With r2SCAN, we obtain for orthorhombic PuNiC2 (space group Amm2) an inverse absorption coefficient α⁻¹ at 30.4 nm from time-dependent density functional theory of 14.5 nm, an inverse absorption coefficient α⁻¹ at 58.4 nm from time-dependent density functional theory of 9.1 nm, a TDDFT reflectance at 30.4 nm of 2.15 % and a TDDFT reflectance at 58.4 nm of 7.4 %.
Calculations on tetragonal Cu2AlSi2 (space group P4/nmm) with r2SCAN yield an inverse absorption coefficient α⁻¹ at 30.4 nm from time-dependent density functional theory of 40.1 nm, an inverse absorption coefficient α⁻¹ at 58.4 nm from time-dependent density functional theory of 26.7 nm, a TDDFT reflectance at 30.4 nm of 0.28 % and a TDDFT reflectance at 58.4 nm of 6.4 %.
Calculations on cubic GaMo4S8 (space group F-43m) with r2SCAN yield an inverse absorption coefficient α⁻¹ at 30.4 nm from time-dependent density functional theory of 26.1 nm, an inverse absorption coefficient α⁻¹ at 58.4 nm from time-dependent density functional theory of 8.7 nm, a TDDFT reflectance at 30.4 nm of 0.23 % and a TDDFT reflectance at 58.4 nm of 25.5 %.
Calculations on Hf5N2 (space group C2/c) with r2SCAN yield an inverse absorption coefficient α⁻¹ at 30.4 nm from time-dependent density functional theory of 4.9 nm, an inverse absorption coefficient α⁻¹ at 58.4 nm from time-dependent density functional theory of 16.7 nm, a TDDFT reflectance at 30.4 nm of 5.62 % and a TDDFT reflectance at 58.4 nm of 8.1 %.
With r2SCAN, we obtain for hexagonal ScPd2Al3 (space group P6/mmm) an inverse absorption coefficient α⁻¹ at 30.4 nm from time-dependent density functional theory of 13.5 nm, an inverse absorption coefficient α⁻¹ at 58.4 nm from time-dependent density functional theory of 20.8 nm, a TDDFT reflectance at 30.4 nm of 1.12 % and a TDDFT reflectance at 58.4 nm of 3.9 %.
With r2SCAN, we obtain for CaMn2O4 marokite an inverse absorption coefficient α⁻¹ at 30.4 nm from time-dependent density functional theory of 13.7 nm, an inverse absorption coefficient α⁻¹ at 58.4 nm from time-dependent density functional theory of 8.9 nm, a TDDFT reflectance at 30.4 nm of 2.37 % and a TDDFT reflectance at 58.4 nm of 7 %.
With r2SCAN, we obtain for cubic Fe2MoAl (space group Fm-3m) an inverse absorption coefficient α⁻¹ at 30.4 nm from time-dependent density functional theory of 10.9 nm, an inverse absorption coefficient α⁻¹ at 58.4 nm from time-dependent density functional theory of 9.9 nm, a TDDFT reflectance at 30.4 nm of 1.3 % and a TDDFT reflectance at 58.4 nm of 17.2 %.
With r2SCAN, we obtain for Fe6Ge2B (space group P-62m) an inverse absorption coefficient α⁻¹ at 30.4 nm from time-dependent density functional theory of 22.6 nm, an inverse absorption coefficient α⁻¹ at 58.4 nm from time-dependent density functional theory of 9.6 nm, a TDDFT reflectance at 30.4 nm of 0.60 % and a TDDFT reflectance at 58.4 nm of 18.3 %.